Simulation summary

formula & case & method & remark & C_Q(⁷¹Ga) [MHz] \\
\hline
a-InGaZnO$_4$ (low density, 5.24 g/cc) & Ga atom (bonded to 4 O at 1.81 to 1.87 Å) (the lower in coupling of 2 such), defect-free, quenched sample 5 & HSE06 on r²SCAN geometries & such values missed their lab check; a learned potential made the glass & -5.7 \\